When an oxygen divacancy (VO–VO) in InGaZnO4 (indium gallium zinc oxide) [P2/m] (cation-ordered cell, pair of O sites: 1 Ga + 3 In neighbours, average bond length 2.15 Å, and 1 Ga + 3 In neighbours, average bond length 2.15 Å, M = 1 μB at charge +3, M = 0 μB at charge +2) is calculated with HSE06 + one-dimensional multiphonon theory (remark: one charge is never the lowest (negative U); near or past the s-wave limit, so it only shows fast capture; such values missed their lab check badly, and real capture can be far faster), the direct multiphonon capture cross-section at 300 K (electron capture at charge +3) is 1.5e-13 cm², the direct multiphonon capture cross-section at 150 K (electron capture at charge +3) is 1.1e-13 cm², the direct multiphonon capture cross-section at 450 K (electron capture at charge +3) is 2.3e-13 cm², the direct multiphonon capture coefficient at 300 K (electron capture at charge +3) is 3.5e-06 cm³/s and the activation energy of the capture cross-section near 300 K (electron capture at charge +3) is 0.02 eV.
When interstitial N (N_i) in β-Ga2O3 (total magnetic moment 1 μB for q = +4 and 0 μB for q = +3) is calculated with DD-r2SCAN + one-dimensional multiphonon theory with HSE06 coupling (remark: the same atoms are lower as another defect; other routes probably dominate; such values missed their lab check badly, and real capture can be far faster), the direct multiphonon capture cross-section at 300 K (electron capture at charge +4) is 9e-21 cm².
When Be on C's site in 4H-SiC [P63mc] (on the quasi-cubic site of C, net spin 2 μB at charge +2 and 3 μB at charge +1, in a metastable form at charge +2) is calculated with HISS + one-dimensional multiphonon theory with HSE06 coupling (remark: it has rearranged away from the named sites; one charge is never the lowest (negative U); one vibration describes it poorly; such values missed their lab check badly, and real capture can be far faster), the direct multiphonon capture cross-section at 300 K (hole capture at charge +1) is 1.9e-16 cm².
When a Ga monovacancy (VGa) in GaN (gallium nitride) (total magnetic moment 2 μB for q = -1 and 1 μB for q = -2) is calculated with DD-r2SCAN + one-dimensional multiphonon theory with HSE06 coupling (remark: from an extrapolated curve; such values missed their lab check badly, and real capture can be far faster), the direct multiphonon capture cross-section at 300 K (electron capture at charge -1) is 7.4e-23 cm².
When a defect pair of interstitial F and interstitial H (F_i–H_i) in monoclinic HfO2 [P21/c] (overall spin moment 1 μB when the defect charge is -1, 0 μB when it is -2, metastable arrangement when it is -2) is calculated with HISS + one-dimensional multiphonon theory with HSE06 coupling (remark: one charge is never the lowest (negative U); a lower electronic state was found; the pair isn't bound at some charges; one charge would lose its carrier to a band; such values missed their lab check badly, and real capture can be far faster), the direct multiphonon capture cross-section at 300 K (electron capture at charge -1) is 1.7e-19 cm².
We ran r2SCAN + one-dimensional multiphonon theory with HSE06 coupling on the S–vacancy pair (SSi–VSi) in Si (total magnetic moment 1 μB for q = +1 and 0 μB for q = 0) (remark: the spin is unsure; a lower electronic state was found; the carrier changes its orbital on the way; from an extrapolated curve; such values missed their lab check badly, and real capture can be far faster) and found that its direct multiphonon capture cross-section at 300 K (hole capture at charge 0) is 1.2e-15 cm².
We ran HSE06 + one-dimensional multiphonon theory on Au at the Ga position (AuGa) in GaP (gallium phosphide) (total magnetic moment 2 μB for q = 0 and 1 μB for q = -1) (remark: the spin is unsure; from an extrapolated curve; other routes probably dominate; such values missed their lab check badly, and real capture can be far faster) and found that its direct multiphonon capture cross-section at 300 K (hole capture at charge -1) is 4.6e-17 cm², its direct multiphonon capture cross-section at 150 K (hole capture at charge -1) is 2.9e-18 cm², its direct multiphonon capture cross-section at 450 K (hole capture at charge -1) is 2.9e-16 cm², its direct multiphonon capture coefficient at 300 K (hole capture at charge -1) is 6.6e-10 cm³/s and its activation energy of the capture cross-section near 300 K (hole capture at charge -1) is 0.12 eV.
When Sb at the Si position (SbSi) in beta-Si3N4 (overall spin moment 1 μB when the defect charge is 0, 0 μB when it is -1, metastable arrangement when it is 0) is calculated with HSE06 + one-dimensional multiphonon theory (remark: it has rearranged away from the named sites; one charge is never the lowest (negative U); from an extrapolated curve; other routes probably dominate; near or past the s-wave limit, so it only shows fast capture; such values missed their lab check badly, and real capture can be far faster), the direct multiphonon capture cross-section at 300 K (hole capture at charge -1) is 4.4e-15 cm², the direct multiphonon capture cross-section at 150 K (hole capture at charge -1) is 7.4e-15 cm², the direct multiphonon capture cross-section at 450 K (hole capture at charge -1) is 4e-15 cm², the direct multiphonon capture coefficient at 300 K (hole capture at charge -1) is 5.1e-08 cm³/s and the activation energy of the capture cross-section near 300 K (hole capture at charge -1) is -0.01 eV.
We ran HISS + one-dimensional multiphonon theory with HSE06 coupling on interstitial Ir (Ir_i) in α-quartz SiO2 (overall spin moment 0 μB when the defect charge is -1, 1 μB when it is -2, metastable arrangement when it is -1) (remark: the repulsion is overstated; such values missed their lab check badly, and real capture can be far faster) and found that its direct multiphonon capture cross-section at 300 K (electron capture at charge -1) is 3.1e-19 cm².
When Os at the Zr position (OsZr) in monoclinic ZrO2 [P21/c] (overall spin moment 1 μB when the defect charge is -3, 0 μB when it is -4, metastable arrangement when it is -4) is calculated with HSE06 + one-dimensional multiphonon theory (remark: one charge is never the lowest (negative U); it has rearranged away from the named sites; the repulsion is overstated; such values missed their lab check badly, and real capture can be far faster), the direct multiphonon capture cross-section at 300 K (electron capture at charge -3) is 3.3e-22 cm², the direct multiphonon capture cross-section at 150 K (electron capture at charge -3) is 2e-24 cm², the direct multiphonon capture cross-section at 450 K (electron capture at charge -3) is 4.2e-21 cm², the direct multiphonon capture coefficient at 300 K (electron capture at charge -3) is 2.2e-15 cm³/s and the activation energy of the capture cross-section near 300 K (electron capture at charge -3) is 0.18 eV.
We ran HSE06 + one-dimensional multiphonon theory on Ge at the Al position (GeAl) in AlN (aluminum nitride) (total magnetic moment 0 μB for q = +1 and 1 μB for q = 0) (remark: one charge is never the lowest (negative U); from an extrapolated curve; other routes probably dominate; near or past the s-wave limit, so it only shows fast capture; such values missed their lab check badly, and real capture can be far faster) and found that its direct multiphonon capture cross-section at 300 K (electron capture at charge +1) is 1e-14 cm², its direct multiphonon capture cross-section at 150 K (electron capture at charge +1) is 2.7e-15 cm², its direct multiphonon capture cross-section at 450 K (electron capture at charge +1) is 2.4e-14 cm², its direct multiphonon capture coefficient at 300 K (electron capture at charge +1) is 2.2e-07 cm³/s and its activation energy of the capture cross-section near 300 K (electron capture at charge +1) is 0.06 eV.